Calculated properties

- BaSn₂Ge [I-42m]: r²SCAN density of states within about 0.4 eV of the Fermi level 0.446 states/eV per atom, shear modulus (Hill average) 21.59 GPa, Young's modulus (Hill average) 54.77 GPa, energy of mixing from BaGe3 and BaSn3 in the I4/mmm structure 20.36 meV/atom, Poisson's ratio (Hill average) 0.269, longitudinal speed of sound in a polycrystal 3.296 km/s
- Y2Au [Pnma], Cd substituting for Au, 1 in 8: GGA-PBEsol substitution energy 1.35 eV
- Bi₆TeO₁₂ [R-3], Ge at the Bi position (Ge_Bi), 16.7% Ge: r2SCAN+D3(BJ)-ATM net spin moment of the cell 1 μB, largest spin moment on one atom 0.160 μB
- VBr₂I [Cmcm], neutral vacant Br site (Va_Br), 32-atom cell: HSE06+D3(BJ) density of states within about 0.4 eV of the Fermi level 0.032 states/eV per atom, spin polarisation near the Fermi level 98.79 %, net spin moment of the cell 17 μB, largest spin moment on one atom 2.207 μB
- SrZn₂P₂(100) slab [I4/mmm], 11.7 Å film: HSE06 surface energy 0.88 J/m2
- IrIn₂ [I4/mcm]: r²SCAN volume 20.1 Å³/atom
- BaSn₃, (0001) film, about 8 Å thick: GGA-PBEsol density of states within about 0.2 eV of the Fermi level 0.650 states/eV per atom
- ordered Cd₀.₅Zn₀.₅O [Cmmm], neutral F interstitial defect (Fᵢ), 32-atom cell, from the pure elements: LDA (remark: doubtful: it includes the strain energy of another functional's geometry) formation energy -1.59 eV
- ordered Mg₀.₅Zn₀.₅S(110) slab [I-42d], 9.8 Å film: r²SCAN electron affinity 3.00 eV
- Sr₃Pt₇Zn₂ [C2/m], neutral antisite Pt on the Zn sublattice (Pt_Zn), 48-atom cell: r²SCAN density of states within about 0.4 eV of the Fermi level 0.455 states/eV per atom
- WSSe [Pnnm], neutral antisite Se on the W sublattice (Se_W), 24-atom cell, from the pure elements: rev-vdW-DF2 formation energy 5.47 eV
- TiMo8 [C2/m], (100) surface, 18.0 Å film: r²SCAN computed band gap 0.00 eV
- Pd₃Te₄ [C2/m], neutral vacant Pd site (Va_Pd) (7-fold site), 28-atom cell: r²SCAN density of states within about 0.4 eV of the Fermi level 0.515 states/eV per atom
- La₂Pd₃ZnSn₄ [C222], Sb at the Sn position (Sb_Sn) (site 1 of 3), 1 in 12: PET-OMAD-S (machine-learned potential) substitution energy 0.03 eV
- WPt₅Cu₄(110) slab [P4/mmm], 7.8 Å film: HISS (remark: doubtful: it includes the strain energy of another functional's geometry) surface energy 2.13 J/m2
- TiMo₅Al₂ [P-4m2], Cd at the Al position (Cd_Al), 1 in 8: SevenNet-0 (machine-learned potential) substitution energy 1.60 eV